Calculated properties

Calculations on the gas-phase dissociative ionization e⁻ + BH3(thf) → BH2(thf) + H⁺ + 2 e⁻ (thf: tetrahydrofuran) with PBE0-D3(BJ)//ωB97X-D3(BJ) (remark: not checked against measurements) yield a thermochemical threshold energy at 0 K of 17.77 eV.
With CCSD(T)//ωB97X-D3(BJ), we obtain for the gas-phase reaction e + TaFCl$_2$ → TaCl$_2$ + F⁺ + 2e (remark: not checked against measurements; a ground state's spin is unsure) a thermochemical threshold energy at 0 K of 23.74 eV.
With r2SCAN-D4//ωB97X-D3(BJ), we obtain for dissociative ionization of gaseous SiF$_3$(OAc) by electron impact to give SiF$_3$, rearranged OAc⁺ and 2 outgoing electrons (remark: not checked against measurements) a thermochemical threshold energy at 0 K of 12.92 eV.
With CCSD(T)//ωB97X-D3(BJ), we obtain for the O-loss channel forming ReO$_2$⁻ in DEA to gaseous ReO$_3$ (remark: not checked against measurements; some of this molecule's thresholds have a large triples correction) a thermochemical threshold energy at 0 K of 4.05 eV.
Calculations on the gas-phase dissociative electron attachment e⁻ + SiMe(OMe) → Si(OMe) + CH3⁻ with B2GP-PLYP-D3(BJ)//ωB97X-D3(BJ) (remark: not checked against measurements) yield a thermochemical threshold energy at 0 K of 3.11 eV.
With r2SCAN-D4//ωB97X-D3(BJ), we obtain for the gas-phase ion-pair formation e⁻ + CHFBrI → CFBrI⁺ + H⁻ + e⁻ (remark: not checked against measurements) a thermochemical threshold energy at 0 K of 10.97 eV.
Calculations on the gas-phase dissociative electron attachment e⁻ + Ir(OMe)2 → Ir(OMe)⁻ + OCH3 with B2GP-PLYP-D3(BJ)//ωB97X-D3(BJ) (remark: not checked against measurements; a ground state's spin is unsure; spin-contaminated) yield a thermochemical threshold energy at 0 K of 2.46 eV.
With r2SCAN-D4//ωB97X-D3(BJ), we obtain for the gas-phase dissociative electron attachment e⁻ + C6HF5 → C6HF4⁻ (SMILES Fc1[c]cc(F)c(F)c1F) + F (parent molecule: pentafluorobenzene) (remark: not checked against measurements) a thermochemical threshold energy at 0 K of 2.90 eV.
With B2GP-PLYP-D3(BJ)//ωB97X-D3(BJ), we obtain for the gas-phase ion-pair formation e⁻ + MoO2Cl2(NHMe2) → MoO2Cl2⁻ + HNMe2⁺ + e⁻ (remark: not checked against measurements) a thermochemical threshold energy at 0 K of 6.81 eV.
With CCSD(T)//ωB97X-D3(BJ), we obtain for the gas-phase dissociative electron attachment e⁻ + PtMe3(OH) → PtMe3⁻ + OH (remark: not checked against measurements) a thermochemical threshold energy at 0 K of 1.09 eV.
Calculations on the gas-phase EI fragmentation ZrCl$_4$ + e⁻ → [ZrCl$_3$]⁺ + Cl + 2e⁻ with ωB97M-V//ωB97X-D3(BJ) (remark: not checked against measurements) yield a thermochemical threshold energy at 0 K of 12.74 eV.
With PBE0-D3(BJ)//ωB97X-D3(BJ), we obtain for the gas-phase dissociative electron attachment e⁻ + Zr(MeCp)(OMe) → Zr(MeCp) + OCH3⁻ (remark: not checked against measurements; a ground state's spin is unsure) a thermochemical threshold energy at 0 K of 3.57 eV.